Simulation summary

formula; space group; case; theory; remark; result; lab value
Ti3Co3Ge2Si; P-62m; +1% biaxial strain in the (0001) plane; LDA; doubtful: the average over energy may be far from the value at the Fermi level itself, and can even change the other way; electronic density of states near the Fermi level (within about 0.2 eV) 0.928 states/eV per atom; -
ZrSiO4 (zirconium(IV) silicate); P21; lattice fixed to that of GeSiO4; HSEsol; -; calculated Eg 6.62 eV; unstrained ZrSiO4 (amorphous): band gap 6.0 eV
CaLaAlO4; I4mm; (110) plane strained biaxially by +2%; PBEsol; -; calculated Eg^dir 3.196 eV; -
Sn2PtS4Se2; -; sheet, -0.8% biaxial strain in its plane; PBE; -; CBM depth below vacuum 4.79 eV; -
LaPt2Si; R-3m; -; PET-MAD-S 1.6 (machine-learned potential); -; mean atomic volume 20.1 Å3/atom; -
FeB-type hafnium monosilicide; -; -; PBE; -; formation energy per atom -0.82 eV/atom; formation enthalpy -34 kcal/mol (298 K, listed as formation energy)
InAlSb2; R3m; under uniaxial strain of -2% in the [0001] direction; CHGNet 0.3.0 (machine-learned potential); -; mean atomic volume 33.1 Å3/atom; -
SnSi7C8; P3m1; -; HSE06@PBE; -; calculated Eg 1.69 eV; -
InGa3O6; R-3; R-3-ordered, unlike-pair fraction 50%; PBE; -; formation energy per atom -1.70 eV/atom; -
Ti7NiSi8; Pm; (001) plane strained biaxially by +1.2%; PBEsol; -; mean atomic volume 14.4 Å3/atom; -
NbMoSe4; -; sheet, +0.8% biaxial strain in its plane; r2SCAN; -; electronic density of states near the Fermi level (within about 0.2 eV) 0.554 states/eV per atom; -
Rb2FBr; P4/mbm; under 8 GPa; PBE; -; calculated Eg^dir 4.705 eV; -